DFT results

[vdW-DF-cx] CuSe2NbO7 in Cmcm, no. 63: formation energy = -1.21 eV per atom